Simulation summary

Within HSE06 hybrid DFT, an interstitial N atom (Nᵢ) in GaAs (charge 0, spin 1/2, about C2v symmetry, nucleus: As with 4 Ga at 2.47 to 2.56 Å, 3.88 Å from the atom with the most spin, mean of 2 alike) (remark: the isotropic part lacks core polarization; in a test radical the isotropic part was over 25% off the all-electron value) is found to have an isotropic hyperfine coupling to arsenic-75 of 33.6 MHz and a b(⁷⁵As) (anisotropic hf term, A∥ = a + 2b) of 1.47 MHz.